Formula & Theory & Remark & Static dielectric constant \\
\hline
a-Si$_{20}$As$_{13}$Se$_{67}$ (at.%) & r2SCAN meta-GGA & a learned potential made the glass & 7.282 \\
amorphous Zr41Hf33La26 oxynitride with 14% N & r2SCAN meta-GGA & a learned potential made the glass & 24.768 \\
a-ZrO$_{2}$–TiO$_{2}$–Ga$_{2}$O$_{3}$–Al$_{2}$O$_{3}$ (56.8 mol% ZrO$_{2}$, 24.9 mol% TiO$_{2}$, 9.5 mol% Ga$_{2}$O$_{3}$, 8.9 mol% Al$_{2}$O$_{3}$) & r2SCAN meta-GGA & a learned potential made the glass & 18.259 \\
amorphous Nb19Ti12Ta6Te63 oxide & r2SCAN meta-GGA & a learned potential made the glass & 25.147 \\
a-Al$_{2}$O$_{3}$–ZrO$_{2}$ (69.5 mol% Al$_{2}$O$_{3}$, 30.5 mol% ZrO$_{2}$) & r2SCAN meta-GGA & a learned potential made the glass & 12.159 \\
a-SnO$_{2}$-ZnO (molar ratio 63:37) & r2SCAN meta-GGA & a learned potential made the glass & 14.516 \\
a-Al$_{2}$O$_{3}$–La$_{2}$O$_{3}$–HfO$_{2}$ (60.4 mol% Al$_{2}$O$_{3}$, 19.8 mol% La$_{2}$O$_{3}$, 19.8 mol% HfO$_{2}$) & r2SCAN meta-GGA & a learned potential made the glass & 13.594 \\
a-Y$_{2}$O$_{3}$–ZrO$_{2}$ (39.9 mol% Y$_{2}$O$_{3}$, 60.1 mol% ZrO$_{2}$) & r2SCAN meta-GGA & a learned potential made the glass & 21.972 \\
a-B$_{0.38}$Ca$_{0.33}$Al$_{0.29}$O$_{0.61}$N$_{0.48}$ & r2SCAN meta-GGA & a learned potential made the glass & 8.993 \\
a-Si$_{0.87}$B$_{0.13}$O$_{1.22}$N$_{0.48}$ & r2SCAN meta-GGA & a learned potential made the glass & 4.654 \\
a-B$_{2}$O$_{3}$–SiO$_{2}$ (38.9 mol% B$_{2}$O$_{3}$, 61.1 mol% SiO$_{2}$) & r2SCAN meta-GGA & a learned potential made the glass & 3.637 \\
a-ZnO–Ga$_{2}$O$_{3}$–WO$_{3}$ (85.4 mol% ZnO, 8.1 mol% Ga$_{2}$O$_{3}$, 6.5 mol% WO$_{3}$) & r2SCAN meta-GGA & a learned potential made the glass & 13.416 \\
a-HfO$_{2}$–TiO$_{2}$–Ta$_{2}$O$_{5}$–SiO$_{2}$ (52.7 mol% HfO$_{2}$, 20.9 mol% TiO$_{2}$, 9.9 mol% Ta$_{2}$O$_{5}$, 16.5 mol% SiO$_{2}$) & r2SCAN meta-GGA & a learned potential made the glass & 16.837 \\
amorphous Sn70Si30 oxide & r2SCAN meta-GGA & a learned potential made the glass & 12.002 \\
a-Si$_{23}$Te$_{51}$Se$_{26}$ (at.%) & r²SCAN+rVV10 & a learned potential made the glass & 13.0 \\
amorphous Al53Hf36Si11 oxide & r2SCAN meta-GGA & a learned potential made the glass & 11.542 \\